First-principles data

Within PET-MAD-S 1.6 (machine-learned potential), AgRu2 (I4/mcm) is found to have a ΔE_f of 1.0 eV atom⁻¹.
Within DFT-LDA, GeCl4 (I-42m) is found to have a ΔE_f of -1.1 eV atom⁻¹.
HfVI6 (P-31m) was studied in r2SCAN meta-GGA (remark: not the ground state; doubtful: it includes the strain energy of another functional's geometry), where its ΔE_f equals -1.2 eV atom⁻¹.
Within BEEF-vdW, Hf4O2AsTe (P-6m2) is found to have a ΔE_f of -1.3 eV atom⁻¹.
Au2Pd2SnSb (R3m) was studied in r2SCAN meta-GGA, where its ΔE_f equals -0.1 eV atom⁻¹.
Within r2SCAN meta-GGA, Sr2MnO2F2 (I4/mmm) (remark: not the ground state) is found to have a ΔE_f of -3.2 eV atom⁻¹.
TaNbCo2SiGe (I-4) was studied in r2SCAN meta-GGA, where its ΔE_f equals -0.6 eV atom⁻¹.
Within HSE06 hybrid DFT, BaMgGa (P4/nmm) (remark: doubtful: it includes the strain energy of another functional's geometry) is found to have a ΔE_f of -0.3 eV atom⁻¹.
Within SevenNet-0 (machine-learned potential), AuAlO2 (Pna21) is found to have a ΔE_f of -1.7 eV atom⁻¹.
MoAl (Cm) was studied in BEEF-vdW, where its ΔE_f equals -0.2 eV atom⁻¹.
ScGaAlN3 (Imm2) was studied in r2SCAN meta-GGA, where its ΔE_f equals -1.2 eV atom⁻¹.
LaPt4Zn (F-43m) was studied in PET-OMAD-S (machine-learned potential), where its ΔE_f equals -0.7 eV atom⁻¹.
Within DFT (PBEsol), SrCa5Se6 (C2/m) is found to have a ΔE_f of -2.0 eV atom⁻¹.
SrAgSi3 (I4mm) was studied in optB88-vdW (remark: doubtful: it includes the strain energy of another functional's geometry), where its ΔE_f equals -0.2 eV atom⁻¹.
Within DFT (PBEsol), Ba2AgAuAsP (Cm) (remark: doubtful: it relaxed to a cell whose proportions differ from the given one's by over 8%) is found to have a ΔE_f of -0.9 eV atom⁻¹.
Within TM, Cs2PuBr5Cl (Cm) (remark: doubtful: it includes the strain energy of another functional's geometry) is found to have a ΔE_f of -1.9 eV atom⁻¹.
LuAlO3 (P21/m) was studied in MACE-MPA-0 (machine-learned potential), where its ΔE_f equals -3.5 eV atom⁻¹.
Within BEEF-vdW, LuCuSi (P63/mmc) is found to have a ΔE_f of -0.6 eV atom⁻¹.
Within PET-MAD-S 1.6 (machine-learned potential), Ca2PdIn (P4/mmm) is found to have a ΔE_f of -0.6 eV atom⁻¹.
Within r2SCAN meta-GGA, CaPb2Br2Cl4 (Cm) (remark: doubtful: it includes the strain energy of another functional's geometry) is found to have a ΔE_f of -1.7 eV atom⁻¹.
Within DFT-LDA, Sr3Ga2SnGe (Imm2) (remark: doubtful: it includes the strain energy of another functional's geometry) is found to have a ΔE_f of -0.6 eV atom⁻¹.
Within WC, LaHg3Al (I4mm) is found to have a ΔE_f of -0.4 eV atom⁻¹.
Ag2HgSiO4 (Pmn21) was studied in MACE-MPA-0 (machine-learned potential), where its ΔE_f equals -1.2 eV atom⁻¹.
Within DFT-LDA, Zr2AuGa (Cmmm) (remark: doubtful: it includes the strain energy of another functional's geometry) is found to have a ΔE_f of -0.6 eV atom⁻¹.
Within DFT (PBEsol), Ni2Au (I4/mmm) is found to have a ΔE_f of 0.1 eV atom⁻¹.
Within r2SCAN+SOC, SrLa2Ga3 (P4/mmm) is found to have a ΔE_f of -0.5 eV atom⁻¹.
Within DFT-LDA, ZrTi3Ge2 (I4mm) is found to have a ΔE_f of -0.7 eV atom⁻¹.
Within r2SCAN+D3(BJ)-ATM, tetragonal zircon BiVO4 (I41/amd) is found to have a ΔE_f of -2.1 eV atom⁻¹.
Within DFT (PBEsol), Ba2ZnGe (Amm2) is found to have a ΔE_f of -0.4 eV atom⁻¹.
VMo3Cu4Al4 (I4mm) was studied in PET-MAD-S 1.6 (machine-learned potential), where its ΔE_f equals -0.2 eV atom⁻¹.
InAl5N6 (P3m1) was studied in HSE06 hybrid DFT, where its ΔE_f equals -1.2 eV atom⁻¹.
Within RPA@r2SCAN, CsYS2 (R-3m) is found to have a ΔE_f of -2.2 eV atom⁻¹.